First-principles data

Ga₂MgTeSe₃ in P1, #1, (001) face, half a plane of Ga termination above 2 Se, from the bulk band edges
functional: HSE06
EA: 4.19 eV

BiAg₅O₄ in P2₁/c, #14, (010) face, half a plane of Ag termination above O, from the bulk band edges
functional: HSE06
EA: 2.63 eV

MnZnMgF₆ in P3̄1c, #163, (101̄1) face, F termination above F and Mg, from the bulk band edges
functional: HSE06
EA: 2.01 eV

Ta₂Nd₂O₇Cl₂ in C2/m, #12, (010) face, Ta2Nd2O7Cl2 termination above Ta2Nd2O7Cl2, from the bulk band edges
functional: r²SCAN
remark: 4f levels left out
EA: 2.97 eV